| Crystal | Symmetry | Case | Method | Remark | Result |
|---|---|---|---|---|---|
| gaseous VCl3(NHMe)⁻ | - | triplet, anion of: trichloro(methylamido)vanadium | ωB97M-V//ωB97X-D3(BJ) | the singlet is spin-contaminated, so the true gap is probably about twice this | singlet–triplet electronic energy gap (E_S − E_T) 0.52 eV |
| wurtzite-structure AlN containing 8.33 at.% calcium and 4.17 at.% vanadium relative to total cations | - | stress-free, Al42Ca4V2N48 SQS supercell, one configuration | DFT-LDA | the same calculation in r2SCAN+rVV10 missed its lab check | squared thickness-mode coupling factor k_t² 9.6 % |
| amorphous InGaZnO4 (cooled at 3 K/ps) | - | O atom (bonded to 2 Ga and 1 Zn; 3.10 Å from the defect) at interstitial H (charge +1; as a hydroxyl; nearest metals Ga at 2.3 Å, Zn at 2.4 Å, Zn at 2.5 Å, Ga at 2.6 Å and Zn at 3.2 Å) | HSE06 on r2SCAN geometries | such values missed their lab check; a learned potential made the glass | ¹⁷O QCC (C_Q) 4.81 MHz |
| isolated Ni atom on defective free-standing ML 1H-TaS2 (one V_S, upper S sublayer) | - | - | rev-vdW-DF2 | the same calculation in r2SCAN+rVV10 missed its lab check | −ΔE_ads at the most stable site, relative to the free atom 4.44 eV; relative energy of the permeation transition state (reference: isolated atom) -2.32 eV; energy change on moving one Ni atom from the bulk to its most stable site 0.44 eV; energy relative to bulk Ni at the transition state for passing through 2.55 eV; energy change from an adatom on the pristine sheet to the most stable site -0.13 eV; E_TS for penetration vs. adatom on the pristine sheet 1.98 eV |
| SiBr2 on Si-terminated C54-TiSi2(111) | - | - | rev-vdW-DF2 | some starts fell apart, so it may be short-lived | d_min(Si–Ti), adsorbate Si to surface Ti 2.49 Å; shortest adsorbate-surface Si-Si bond length 2.54 Å; length of the longest Br-Si bond within the adsorbed species 2.29 Å |
| a Si dangling bond (backed by three C) near the interface of SiO2 on 4H-SiC(1-100) | - | 0.4 Å into the 4H-SiC from interface 2 | TASK | one site in one model; a nearby site is lower; a lower state of another sort isn't counted; the same calculation in HSE06 failed its lab check | U_eff = E(q+1) + E(q−1) − 2E(q) at q = 0 0.40 eV |
| bare monoclinic-phase HfO2 (-111) substrate | - | surface O atom (bonded to 2 Hf, and to Hf of the adsorbate; 0.1 Å above the adsorbate-free surface's top heavy atom) beside intact adsorbed Hf(NEtMe)4, 0.76 nm⁻² coverage | r2SCAN ΔSCF on r2SCAN+rVV10 geometries | its lab check passed, but had no case like this | binding energy E_b of the oxygen 1s level with respect to the vacuum level of the surface without adsorbates (calibrated to one measured line) 534.82 eV; ΔBE(O 1s) vs. the substrate peak -0.66 eV; O 1s BE shift from the substrate line (initial-state part only) -0.66 eV; final-state component of the O 1s CLS (referenced to the substrate line) 0.00 eV |
| the reaction CH2N* → CH2* + N* on Ru(10-11) | - | - | rev-vdW-DF2 | - | C–N distance in the transition state, breaking bond 2.05 Å; transition-state imaginary-mode wavenumber with immobile slab atoms, sign dropped 479 cm^-1; q_Bader(ads) at the TS -0.95 e; ZPVE correction to the forward barrier height -0.15 eV |
| gaseous SiH(SH) | - | name: hydrido(sulfanyl)silicon | ωB97X-D3(BJ) | - | zero-point vibrational energy 0.471 eV |
| Si | - | Sb-C pair (Sb(Si)–C(i)), charge -1, Cs symmetry, local vibrational mode: the highest of 3 | r2SCAN meta-GGA | - | harmonic isotopic shift Δν relative to ¹²C on ¹³C labeling of the defect's C atom -33.1 cm^-1 |
| MgPPd5 | No. 123 | - | r2SCAN + SOC + Boltzmann transport | the same calculation in r2SCAN missed its lab check | electrical resistivity due to phonon scattering at 295 K, current along a 12.9 uOhm cm; ρ_c(295 K), phonon-limited 8.80 uOhm cm; direction-averaged phonon-limited resistivity at 295 K 11.2 uOhm cm |
| zinc-blende GaAs | F-43m | vacancy of Ga next to interstitial H, charge 0, spin 1, about Cs symmetry, nucleus: H with 1 As at 1.51 Å, part of the defect, 2.95 Å from the atom with the most spin | HSE06 hybrid DFT | the ground state is unsure | ¹H A-tensor principal component of least magnitude 0.05 MHz; ¹H principal hyperfine coupling constant (intermediate in magnitude) 0.79 MHz; ¹H A-tensor principal component of greatest magnitude 2.53 MHz |